- tantalum telluride (TaTe4) in C2/c, No. 15, point defect Lu_Ta, 1 in 6: r2SCAN (remark: doubtful) substitution energy -2.28 eV
- InGa3PAs3 in P3m1, S substituting for P, 1 in 4: LDA (remark: doubtful: it includes the strain energy of another functional's geometry) substitution energy 0.03 eV
- calcium yttrium hafnium phosphide (CaY2HfP4) in P2/m, No. 10, point defect Sc_Hf, 1 in 4: TM (remark: doubtful: it includes the strain energy of another functional's geometry) substitution energy 0.07 eV
- strontium hafnium titanium oxide (Sr4Hf3TiO12) in P-1, No. 2, point defect F_O (site 5 of 6), 1 in 24: SevenNet-l3i5+D3(BJ) (machine-learned potential) substitution energy 0.04 eV
- SrInP in P3m1, Tl substituting for In, 1 in 9: HSE06 (remark: doubtful: it includes the strain energy of another functional's geometry) substitution energy 0.27 eV
- Cd5HgSe6 in Cm, I substituting for Se (site 4 of 6), 1 in 18: HSE06 substitution energy 1.09 eV
- MgSiO3 post-perovskite, point defect Br_O (site 2 of 2), 1 in 36: r2SCAN substitution energy 11.12 eV
- Zr-V-Ir compound Zr2V3Ir in R-3m, No. 166, point defect Mo_V, 1 in 12: PBEsol substitution energy 0.15 eV
- Ta4TiC5 in R-3m, B substituting for C (site 2 of 3), 1 in 20: r2SCAN+SOC (remark: doubtful: it includes the strain energy of another functional's geometry) substitution energy 0.11 eV
- C15 NbCr2, point defect Pb_Cr, 1 in 16: rVV10 (remark: doubtful: it includes the strain energy of another functional's geometry) substitution energy 2.27 eV
- gallium aluminum arsenide (Ga4Al3As7) in P1, No. 1, point defect Ge_Ga (site 2 of 2), 1 in 8: MACE-MPA-0 (machine-learned potential) substitution energy 0.93 eV
- indium gallium phosphide (In3Ga2P5) in C2, No. 5, point defect As_P (site 1 of 3), 1 in 15: r2SCAN+D3(BJ)-ATM substitution energy 0.08 eV
- In3PAsSb in Pm, No. 6, point defect Si_As (site 1 of 2), 1 in 4: PET-OMat-S+D3(BJ) (machine-learned potential) substitution energy 1.22 eV
- LiNbO3-type MgTiO3 in R3c, No. 161, point defect Ta_Ti, 1 in 8: r2SCAN substitution energy 1.64 eV
- SiC in P3m1, No. 156, point defect Rh_Si (site 5 of 5), 1 in 20: TM (remark: doubtful: it includes the strain energy of another functional's geometry) substitution energy 4.37 eV
- In4Al3P2As5 in P1, No. 1, point defect Sn_As (site 2 of 5), 1 in 10: HSE06 (remark: doubtful: it includes the strain energy of another functional's geometry) substitution energy 2.09 eV
- InGa5PAs5 in Pm, No. 6, point defect Zn_Ga (site 4 of 5), 1 in 10: r2SCAN+D3(BJ) substitution energy 0.84 eV
- In2BNP2 in P3m1, No. 156, point defect Si_B, 1 in 4: r2SCAN (remark: doubtful: it includes the strain energy of another functional's geometry) substitution energy -0.46 eV
- Sr2ZnO3 in Immm, P substituting for O (next to 1 Zn), 1 in 15: MACE-MPA-0 (machine-learned potential) substitution energy 5.31 eV
- barium strontium tantalum oxide (BaSrTa2O7) in Immm, No. 71, point defect F_O (site 4 of 5), 1 in 28: r2SCAN substitution energy 0.50 eV
- Ti-Ru-Rh-Al compound TiRu3RhAl3 in P4mm, No. 99, point defect Hf_Ti, 1 in 4: HSE06 substitution energy 0.41 eV
- MgZnGa in P-6m2, Ag substituting for Zn, 1 in 12: r2SCAN (remark: doubtful: the cell's symmetry or starting geometry may have kept it from a lower structure) substitution energy -0.20 eV
- β1-Cu3Al in Fm-3m, Ag substituting for Al, 1 in 8: r2SCAN (remark: doubtful) substitution energy 1.27 eV
- lanthanum platinum silver germanide (La2Pt3AgGe4) in C222, No. 21, point defect Zn_Ge (site 3 of 3), 1 in 12: SOGGA (remark: doubtful: it includes the strain energy of another functional's geometry) substitution energy 0.98 eV